| Compound | Space group | Functional | Result |
|---|---|---|---|
| tetragonal RbScSe4 | P4/nbm, no. 125 | r²SCAN+rVV10 | mean Bader atomic volume of rubidium 28.3 Å^3; mean Bader atomic volume of scandium 11.0 Å^3; mean Bader atomic volume of selenium 28.9 Å^3 |
| CaCuAu3 | I4mm | DFT (r2SCAN) | mean Bader atomic volume of calcium 14.0 Å^3; mean Bader atomic volume of copper 14.8 Å^3; mean Bader atomic volume of gold 23.6 Å^3 |
| hexagonal Sc5Sb3N | P63/mcm, no. 193 | DFT (r2SCAN) | mean Bader atomic volume of scandium 11.9 Å^3; mean Bader atomic volume of antimony 35.2 Å^3; mean Bader atomic volume of nitrogen 14.7 Å^3 |
| tetragonal GdBiO2Br2 | P4mm, no. 99 | r²SCAN+rVV10 | mean Bader atomic volume of gadolinium 15.6 Å^3; mean Bader atomic volume of bismuth 18.6 Å^3; mean Bader atomic volume of oxygen 12.1 Å^3; mean Bader atomic volume of bromine 32.0 Å^3 |
| Rb2NpS4 | I4/mmm | r²SCAN+rVV10 | mean Bader atomic volume of rubidium 28.9 Å^3; mean Bader atomic volume of neptunium 17.1 Å^3; mean Bader atomic volume of sulfur 33.7 Å^3 |
| tetragonal Pd4AgAl | P4/mmm, no. 123 | DFT (r2SCAN) | mean Bader atomic volume of palladium 17.2 Å^3; mean Bader atomic volume of silver 15.7 Å^3; mean Bader atomic volume of aluminum 5.2 Å^3 |
| orthorhombic La2Pt9In | Cmmm, no. 65 | DFT (r2SCAN) | mean Bader atomic volume of lanthanum 20.4 Å^3; mean Bader atomic volume of platinum 19.2 Å^3; mean Bader atomic volume of indium 15.9 Å^3 |
| monoclinic SnIrSe4 | C2/m, no. 12 | r²SCAN+rVV10 | mean Bader atomic volume of tin 17.4 Å^3; mean Bader atomic volume of iridium 17.1 Å^3; mean Bader atomic volume of selenium 26.2 Å^3 |
| tetragonal Li2ScSbO | P4/mmm, no. 123 | DFT (r2SCAN) | mean Bader atomic volume of lithium 3.4 Å^3; mean Bader atomic volume of scandium 10.7 Å^3; mean Bader atomic volume of antimony 41.4 Å^3; mean Bader atomic volume of oxygen 15.8 Å^3 |
| orthorhombic V11Ga | Immm, no. 71 | DFT (r2SCAN) | mean Bader atomic volume of vanadium 13.2 Å^3; mean Bader atomic volume of gallium 17.9 Å^3 |
| hexagonal Ti3Ni3Pd | P63/m, no. 176 | DFT (r2SCAN) | mean Bader atomic volume of titanium 10.3 Å^3; mean Bader atomic volume of nickel 14.0 Å^3; mean Bader atomic volume of palladium 21.7 Å^3 |
| hexagonal SrMg3Ag2 | P6/mmm, no. 191 | DFT (r2SCAN) | mean Bader atomic volume of strontium 21.8 Å^3; mean Bader atomic volume of magnesium 11.6 Å^3; mean Bader atomic volume of silver 44.1 Å^3 |
| cubic SrLa2Se4 | Fd-3m, no. 227 | r²SCAN+rVV10 | mean Bader atomic volume of strontium 23.4 Å^3; mean Bader atomic volume of lanthanum 22.4 Å^3; mean Bader atomic volume of selenium 44.7 Å^3 |
| monoclinic Ca5Au4 | P21/c, no. 14 | DFT (r2SCAN) | mean Bader atomic volume of calcium 15.1 Å^3; mean Bader atomic volume of gold 40.0 Å^3 |
| Mg3Pt2Zn | Pnma | DFT (r2SCAN) | mean Bader atomic volume of magnesium 6.1 Å^3; mean Bader atomic volume of platinum 33.6 Å^3; mean Bader atomic volume of zinc 15.3 Å^3 |
| rhombohedral Sr6CaHf(BO3)6 | R-3, no. 148 | DFT (r2SCAN) | mean Bader atomic volume of strontium 16.6 Å^3; mean Bader atomic volume of calcium 11.8 Å^3; mean Bader atomic volume of hafnium 9.7 Å^3; mean Bader atomic volume of boron 1.6 Å^3; mean Bader atomic volume of oxygen 15.4 Å^3 |
| BaRhIrSb2 | I-4m2 | r²SCAN+rVV10 | mean Bader atomic volume of barium 27.4 Å^3; mean Bader atomic volume of rhodium 19.6 Å^3; mean Bader atomic volume of iridium 23.2 Å^3; mean Bader atomic volume of antimony 26.2 Å^3 |
| monoclinic La3Si2O | C2/c, no. 15 | DFT (r2SCAN) | mean Bader atomic volume of lanthanum 24.4 Å^3; mean Bader atomic volume of silicon 31.7 Å^3; mean Bader atomic volume of oxygen 15.3 Å^3 |
| tetragonal MgHfPt2 | P4/mmm, no. 123 | DFT (r2SCAN) | mean Bader atomic volume of magnesium 5.6 Å^3; mean Bader atomic volume of hafnium 12.1 Å^3; mean Bader atomic volume of platinum 25.8 Å^3 |
| La6Sb3P2Se | C2/m | r²SCAN+rVV10 | mean Bader atomic volume of lanthanum 23.6 Å^3; mean Bader atomic volume of antimony 42.7 Å^3; mean Bader atomic volume of phosphorus 34.6 Å^3; mean Bader atomic volume of selenium 34.7 Å^3 |
| Pt6Cu5 | P1 | DFT (r2SCAN) | mean Bader atomic volume of platinum 16.3 Å^3; mean Bader atomic volume of copper 10.7 Å^3 |
| Sc10Ge3Te3 | P-62m | DFT (r2SCAN) | mean Bader atomic volume of scandium 14.0 Å^3; mean Bader atomic volume of germanium 32.6 Å^3; mean Bader atomic volume of tellurium 34.5 Å^3 |
| MgNiMoO(PO4)2 | Pnma | r²SCAN+U | mean Bader atomic volume of magnesium 5.9 Å^3; mean Bader atomic volume of nickel 9.0 Å^3; mean Bader atomic volume of molybdenum 11.1 Å^3; mean Bader atomic volume of phosphorus 2.7 Å^3; mean Bader atomic volume of oxygen 15.0 Å^3 |
| orthorhombic Co3Al | Cmcm, no. 63 | DFT (r2SCAN) | mean Bader atomic volume of cobalt 13.3 Å^3; mean Bader atomic volume of aluminum 5.5 Å^3 |
| orthorhombic Sc3MnGa5 | Amm2, no. 38 | DFT (r2SCAN) | mean Bader atomic volume of scandium 12.1 Å^3; mean Bader atomic volume of manganese 15.6 Å^3; mean Bader atomic volume of gallium 21.4 Å^3 |
| Sr2V2O4(SeO3)3 | P21/c | DFT (r2SCAN) | mean Bader atomic volume of strontium 17.0 Å^3; mean Bader atomic volume of vanadium 6.9 Å^3; mean Bader atomic volume of selenium 16.0 Å^3; mean Bader atomic volume of oxygen 15.5 Å^3 |
| rhombohedral K2AtCl | R-3m, no. 166 | r²SCAN+rVV10 | mean Bader atomic volume of potassium 22.5 Å^3; mean Bader atomic volume of astatine 63.3 Å^3; mean Bader atomic volume of chlorine 41.8 Å^3 |
| monoclinic Tl3Tb2HoS6 | C2/m, no. 12 | r²SCAN+rVV10 | mean Bader atomic volume of thallium 29.3 Å^3; mean Bader atomic volume of terbium 16.1 Å^3; mean Bader atomic volume of holmium 15.2 Å^3; mean Bader atomic volume of sulfur 28.9 Å^3 |
| monoclinic TaVSe3 | C2/m, no. 12 | r²SCAN+rVV10 | mean Bader atomic volume of tantalum 14.2 Å^3; mean Bader atomic volume of vanadium 10.5 Å^3; mean Bader atomic volume of selenium 26.8 Å^3 |
| monoclinic C8H12MgN2O8 | P21/c, no. 14 | r²SCAN+rVV10 | mean Bader atomic volume of nitrogen 10.5 Å^3; mean Bader atomic volume of hydrogen 3.9 Å^3; mean Bader atomic volume of magnesium 4.6 Å^3; mean Bader atomic volume of carbon 6.2 Å^3; mean Bader atomic volume of oxygen 15.9 Å^3 |
| Y6IrAg5 | Cmmm | DFT (r2SCAN) | mean Bader atomic volume of yttrium 16.5 Å^3; mean Bader atomic volume of iridium 33.3 Å^3; mean Bader atomic volume of silver 28.9 Å^3 |
| MgHg2Cl6 | P-1 | r²SCAN+rVV10 | mean Bader atomic volume of magnesium 5.7 Å^3; mean Bader atomic volume of mercury 20.6 Å^3; mean Bader atomic volume of chlorine 29.4 Å^3 |